Calculated properties

formula & case & functional & remark & result \\
\hline
otherwise H-covered Si(110) & band of the antisymmetric B-H stretch of BH2 bonded to Si (one mode per cell) at the reacting site after the step BH3(g) → BH2* + H* (at two bonded surface atoms (bare Si and bare Si)), 1.3 nm² cell & DFT (PBEsol) & the product may have lower forms & ω$_{harm}$ 2596 1/cm \\
alpha-cristobalite SiO$_{2}$ (101) surface carrying 4.9 × 10¹⁴ NH$_{2}$/cm² & band of the antisymmetric N-H stretch of NH2 bonded to Si (4 modes per cell) at the reacting site after the step N-H* + HfCl4 → N-HfCl3* + HCl, in-plane cell area of 1.6 nm² & rev-vdW-DF2 & such values missed their lab check in r2SCAN+rVV10; one of several forms of this termination; the product may have lower forms & intensity-weighted mean harmonic frequency 3466 1/cm \\